α-cristobalite SiO2(101) with a single-silanol density of 4.9 nm⁻², reaction O-SiHCl2* + NH3 → O-SiCl2(NH2)* + H2 (co-reactant's ligand exchange; following O-H* + SiHCl3 → O-SiHCl2* + HCl; the grafted Si is bonded to one O of the surface), 1.63 nm² supercell by r²SCAN+rVV10 → highest occupied level of the slab (after the step, with any gaseous product gone, relative to vacuum) -7.66 eV, lowest unoccupied level of the slab (after the step, with any gaseous product gone, relative to vacuum) -1.40 eV, change in the cell's outward dipole (after the step, with any gaseous product gone, from the surface before the step) 0.03 e Å
bare AlN(10-10) slab, etch step CF3I(g) → CF2 (on 1 Al) + F (on 1 Al) + I (on 1 Al), where the CF2 is held only through its F, with no bond from its C to the surface (CF3I breaking its C-I bond), 0.93 nm² surface cell by r²SCAN+rVV10 → highest occupied level of the slab (before the step, relative to vacuum) -5.84 eV, lowest unoccupied level of the slab (before the step, relative to vacuum) -2.73 eV, change in the cell's outward dipole (at the transition state, from the surface before the step) 0.12 e Å
bare In0.5Ga0.5As(110) slab, etch step NF3(g) → F (on 1 In) + NF2 (on 1 As) (NF3 breaking its N-F bond), 1.46 nm² surface cell by r²SCAN+rVV10 (remark: its k-points omit Γ, so the gap may be too wide; the alloy is an ordered stand-in) → highest occupied level of the slab (before the step, relative to vacuum) -5.39 eV, lowest unoccupied level of the slab (before the step, relative to vacuum) -3.75 eV
Si0.5Ge0.5(100)-(2×1), with one H on each dimer atom, etch step (*Ge)(*Si)(*SiH)GeH + HF(g) → (*Ge)(*Si)GeHF + *SiH2 (HF breaking the Ge-Si dimer bond), at the Ge that starts bonded to H at 1.54, Si at 2.40, Si at 2.46 and Ge at 2.44 Å, whose 2.46 Å bond breaks, 1.22 nm² cell by r²SCAN+rVV10 (remark: its k-points omit Γ, so the gap may be too wide; one random arrangement of the alloy) → highest occupied level of the slab (before the step, relative to vacuum) -5.06 eV, lowest unoccupied level of the slab (before the step, relative to vacuum) -3.38 eV
β-Si3N4(0001) with 6.0 NH2 and 6.0 NH per nm², etch step (*N)2(*NH)SiCl + H2O(g) → (*N)2(*NH)Si(OH) + HCl(g) (H2O replacing Cl), 1.50 nm² cell by r²SCAN+rVV10 → highest occupied level of the slab (before the step, relative to vacuum) -4.51 eV, lowest unoccupied level of the slab (before the step, relative to vacuum) -0.60 eV, highest occupied level of the slab (after the step, with any gaseous product gone, relative to vacuum) -4.36 eV, lowest unoccupied level of the slab (after the step, with any gaseous product gone, relative to vacuum) -0.65 eV
clean (010) face of beta-Ga2O3, etch step CHF3(g) → CF2 (near the surface, with no covalent bond to it) + F (on 2 Ga) + H (on 1 O) (CHF3 breaking its C-F bond), 1.37 nm² surface cell by r²SCAN+rVV10 (remark: the surface is metastable, as it has a lower form) → highest occupied level of the slab (before the step, relative to vacuum) -6.44 eV, lowest unoccupied level of the slab (before the step, relative to vacuum) -4.57 eV, change in the cell's outward dipole (with the products adsorbed, from the surface before the step) 0.34 e Å
(2×1) Ge(100) with one fluorine atom chemisorbed on each atom of the surface dimers, etch step (*Ge)2GeF2 + HCl(g) → (*Ge)GeClF2 + *GeH (HCl breaking the Ge-Ge back bond; once the site has reacted with 1 F2), 1.28 nm² surface cell by r²SCAN+rVV10 (remark: its k-points omit Γ, so the gap may be too wide) → highest occupied level of the slab (before the step, relative to vacuum) -7.32 eV, lowest unoccupied level of the slab (before the step, relative to vacuum) -5.97 eV
Si(100)-(2×1), with one H on each dimer atom, reaction Si-H* + AlH3(NMe3) → Si-AlH2(NMe3)* + H2 (ligand exchange on a hydrogen-ended surface), 1.18 nm² cell by r²SCAN+rVV10 (remark: its k-points omit Γ, so the gap may be too wide) → highest occupied level of the slab (before the step, relative to vacuum) -5.25 eV, lowest unoccupied level of the slab (before the step, relative to vacuum) -3.56 eV, highest occupied level of the slab (after the step, with any gaseous product gone, relative to vacuum) -4.26 eV
H-covered 4H-SiC(11-20), neutral P atom on C's site, 1.07 nm² cell by r²SCAN+rVV10 (remark: its k-points omit Γ, so the gap may be too wide) → highest occupied level of the slab (with P in the fifth atomic layer, relative to vacuum) -2.66 eV, lowest unoccupied level of the slab (with P in the fifth atomic layer, relative to vacuum) -2.09 eV, highest occupied level of the slab (with P in the top atomic layer, without that site's H, relative to vacuum) -5.60 eV, lowest unoccupied level of the slab (with P in the top atomic layer, without that site's H, relative to vacuum) -2.10 eV
clean (0001) face of AlN in the (2×2) aluminum-adatom phase, neutral Y atom on Al's site, 1.00 nm² supercell by r²SCAN+rVV10 (remark: includes a rearrangement of the surface; its k-points omit Γ, so the gap may be too wide) → highest occupied level of the slab (with Y in an adatom's place, relative to vacuum) -3.35 eV, lowest unoccupied level of the slab (with Y in an adatom's place, relative to vacuum) -2.14 eV, highest occupied level of the slab (with Y in the top atomic layer (a site that bears an adatom), relative to vacuum) -4.14 eV, lowest unoccupied level of the slab (with Y in the top atomic layer (a site that bears an adatom), relative to vacuum) -3.08 eV
amorphous Si2N2O with 1.7 NH2, 3.4 OH and 3.4 NH per nm², etch step (*NH)2(*O)Si(OH) + HF(g) + HF(g) → (*NH)2SiF(OH) + *OH + HF(g) (HF breaking the Si-O back bond, with a second HF as the proton's relay), at the Si that starts bonded to O at 1.62, O at 1.66, N at 1.70 and N at 1.73 Å, whose 1.66 Å bond breaks, 1.18 nm² cell by r²SCAN+rVV10 (remark: one patch of a glass that a learned potential made; one site of one small amorphous model; the surface is metastable, as it has a lower form) → highest occupied level of the slab (before the step, relative to vacuum) -5.58 eV, lowest unoccupied level of the slab (before the step, relative to vacuum) -1.15 eV, change in the cell's outward dipole (at the transition state, from the surface before the step) -0.29 e Å, Hirshfeld charge of the reacting O atom (at the transition state) -0.17 e
bare α-Al2O3(0001), reaction Ta(NMe2)5 → Ta(NMe2)4* + NMe2* (dissociative adsorption), 1.37 nm² supercell by r²SCAN+rVV10 → highest occupied level of the slab (before the step, relative to vacuum) -6.70 eV, lowest unoccupied level of the slab (before the step, relative to vacuum) -1.34 eV, change in the cell's outward dipole (with the products adsorbed, from the surface before the step) 0.90 e Å
bare GaN(10-10), etch step SF6(g) → F (on 1 Ga) + SF5 (on 1 N) (SF6 breaking its S-F bond), 0.99 nm² cell by r²SCAN+rVV10 → highest occupied level of the slab (before the step, relative to vacuum) -5.87 eV, lowest unoccupied level of the slab (before the step, relative to vacuum) -3.95 eV
clean P-terminated Si(001) (2×1), neutral Sb atom on Si's site, 2.36 nm² supercell by r²SCAN+rVV10 (remark: a carrier lies partly on the slab's underside; its k-points omit Γ, so the gap may be too wide) → highest occupied level of the slab (with Sb in the second atomic layer, relative to vacuum) -5.24 eV, lowest unoccupied level of the slab (with Sb in the second atomic layer, relative to vacuum) -4.86 eV